DFT results

α-PbO2-type TiO2 with 1 In for Ti and 1 Ta for Ti in 16 formula units, lowest arrangement found, stress-free, space group P1 by r2SCAN+rVV10 (remark: not checked against measurements; the α-PbO2-type cell's phonons weren't tested) -> mean bond distance around Ti 1.940 Å, effective number of neighbours coordinating titanium 5.5, mean bond distance around Ta 1.975 Å, effective number of neighbours coordinating tantalum 5.7, mean bond distance around In 2.120 Å, effective number of neighbours coordinating indium 5.9